Calculations on CuRh$_{2}$Te$_{4}$ (Fd$\bar{3}$m) with SCAN (remark: doubtful: it includes the strain energy of another functional's geometry) yield a formation energy of -0.4 eV/atom.

Calculations on Zr$_{5}$Si$_{2}$C$_{3}$ (R$\bar{3}$m) with DFT-r2SCAN yield a density of states within about 0.2 eV of the Fermi level of 0.312 states/eV per atom, a shear modulus (Hill average) of 111.9 GPa, a Young's modulus (Hill average) of 274.6 GPa, an elastic constant C11 of 303.1 GPa, an elastic constant C12 of 88.23 GPa and an elastic constant C13 of 107.4 GPa.

Calculations on ordered Hf$_{0.75}$Zr$_{0.25}$O$_{2}$ (Cc) with DFT-PBEsol yield a formation energy of -3.6 eV/atom.

Calculations on Mn$_{2}$FeCo$_{4}$Ni$_{5}$ (Pmm2) (biaxially strained by +3% in the (001) plane, cell otherwise fixed) with MEAM (force field) yield an energy relative to the unstrained cell of 23.98 meV/atom and a mean in-plane stress, positive in tension of 10.57 GPa.

With PET-MAD-S 1.6 (machine-learned potential), we obtain for AlB$_{4}$N$_{3}$As$_{2}$ (R3m) (remark: without LO-TO splitting) a highest zone-center phonon of 1069 cm-1.

With DFT-HSE06, we obtain for Cu2MgSnSTe3 (Cm) (on the lattice of Cu2CdSnSTe3) a computed band gap of 0.9 eV.

Calculations on Sc$_{4}$Sb$_{2}$Se$_{9}$ (Cm) with rev-vdW-DF2 yield a formation energy of -1.2 eV/atom.

With DFT (LDA), we obtain for SiS2 (Pa-3) an energy relative to the C2/m structure of 227.8 meV/atom.

With HSE06+D3, we obtain for C$_{14}$H$_{24}$Pb$_{2}$ (C2/m) a mean distance from the Pb site to its 4 nearest neighbours of 2.204 Å.

Calculations on VMnFeAl (F$\bar{4}$3m) with DFT-PBEsol yield a formation energy of -0.4 eV/atom.

With PET-MAD-S 1.6 (machine-learned potential), we obtain for Al$_{4}$N$_{2}$PSb (Amm2) (remark: doubtful: it relaxed to a cell whose proportions differ from the given one's by over 8%; without LO-TO splitting) a highest zone-center phonon of 593 cm-1.

With MACE-MPA-0 (machine-learned potential), we obtain for Pt3CuGe6 (R-3m) (+3% uniaxial strain along [0001]) a volume of 18 Å³/atom.

With DFT-r2SCAN, we obtain for YRh2B2C (I4/mmm) (at 20 GPa) a volume of 11 Å³/atom.

With DFT-PBEsol, we obtain for Ti$_{3}$Ru$_{2}$Ir (I4/mmm) (I4/mmm configuration, 56% heteroatomic pairs) a formation energy of -0.8 eV/atom.

With r2SCAN+D3(BJ), we obtain for MgSn$_{2}$O$_{3}$ (P4mm) a hole mass (harmonic mean over directions) of 0.881 m_e.

Calculations on RbAgSiCl$_{6}$ (P312) (under an applied pressure of 4 GPa) with WC yield an onset of strong absorption (10 per μm) of 4.943 eV, a reflectance at 589 nm of 10.51 %, a refractive index at 589 nm of 1.959, an extinction coefficient at 589 nm of 0.000, a refractive index at 193 nm of 2.227 and an extinction coefficient at 193 nm of 0.304.

In experiments on GeO2 (P3121), a = 4.987, c = 5.652 Å (α-quartz type, 299 K) and the density is 4.2797 g/cm³ (α-quartz type, 299 K, X-ray density). Calculations on α-quartz GeO$_{2}$ (P3$_{1}$21) with DFT-HSE06 yield a lattice constant a of 5.064 Å, a lattice constant c of 5.692 Å, a density of 4.123 g/cm³, a mean distance to the nearest neighbour of 1.736 Å, a shortest distance from Ge to its first shell of neighbours of 1.736 Å and a longest distance from Ge to its first shell of neighbours of 1.741 Å.

Calculations on Ru3Ni5 (Cmmm) with TM yield a density of states within about 0.2 eV of the Fermi level of 1.546 states/eV per atom.

With PBEsol+DMFT, we obtain for CsNbS$_{3}$ (Amm2) a largest lasting moment of a d shell in the paramagnet of 0.055 μB and a largest instantaneous moment of a d shell of 1.653 μB.

With WC, we obtain for CuAs$_{2}$O$_{6}$ (P$\bar{1}$) (remark: doubtful) a hole mass (harmonic mean over directions) of 2.800 m_e.

With DFT-PBEsol, we obtain for MgHgTe2 (C2/c) an electron effective mass of 0.31 m_e.

With DFT-r2SCAN, we obtain for Pt6HfGe4 (P-6m2) a density of 15.06 g/cm³, a mean distance to the nearest neighbour of 2.509 Å, a lattice constant a of 7.558 Å, a lattice constant c of 3.654 Å and a mean distance from the Pt site to its first shell of neighbours of 2.763 Å.

With rSCAN, we obtain for MgVO$_{3}$ (Cmcm) a reflectance at 589 nm of 14.47 %, a refractive index at 589 nm of 2.173, an extinction coefficient at 589 nm of 0.306, a refractive index at 193 nm of 2.014 and an extinction coefficient at 193 nm of 0.892.

Calculations on Ba$_{2}$RuMgN (P4/mmm) with SevenNet-0 (machine-learned potential) yield a volume of 29 Å³/atom.